DFT results

Task: estimate the r2SCAN+rVV10 result for AlEt3 adsorbed on bare wurtzite ZnO(10-10) (intact molecule, surface coverage 0.75 nm^-2).
Answer: shortest bond length between an C atom of the adsorbate and an Zn atom of the surface 2.12 Å, shortest bond length between an Al atom of the adsorbate and an O atom of the surface 1.81 Å, maximum change in Al–C bond length upon adsorption 0.245 Å and maximum change in C–H bond length upon adsorption 0.021 Å